First-principles data

[DFT-r2SCAN] KRh2P2 (space group I4/mmm), (101) facet, t_film = 3.7 Å: average DOS within approximately ±0.2 eV of the Fermi level = 0.878 states/eV per atom
[rev-vdW-DF2] Ca2Pt3InAl4 (space group P-4m2), neutral indium self-interstitial, relative to the pure elements, supercell of 30 atoms (remark: doubtful: it includes the strain energy of another functional's geometry): ΔE_f = 1.74 eV
[HISS] Ta5W (space group P4/mmm), (110) surface, 4.6 Å film: calculated band-gap energy = 0.00 eV
[DFT-r2SCAN] tetragonal PbTiO3 (space group P4mm), arsenic substitutional on titanium, 1/8 substitution: energy of substitution = 7.42 eV
[DFT-PBEsol] Sn3Ge3Si2 (space group Pm), arsenic substitutional on tin (next to 2 Ge, 1 Si and 1 Sn), 1/12 substitution: energy of substitution = 0.08 eV
[optPBE-vdW] Ag2HgGeS2Se2 (space group Fmm2), (110) facet, t_film = 8.6 Å: E_vac − E_CBM = 5.22 eV
[r2SCAN+D4] Nowotny–Juza LiZnAs, neutral arsenic self-interstitial, supercell size: 48 atoms: net spin magnetisation per cell = 0.989 Bohr magnetons, highest spin magnetic moment among all atomic sites = 0.181 Bohr magnetons
[vdW-DF] Mo3S5Te (space group Cm), atomically thin sheet, 2 ML: calculated band-gap energy = 0.80 eV